DFT results

formula & symmetry & method & minimum optical phonon frequency ω$_{min}$ at the Γ point (imaginary modes negative) [1/cm] \\
\hline
AlHf$_4$P & I422, no. 97 & SevenNet-0 (machine-learned potential) & 74.94 \\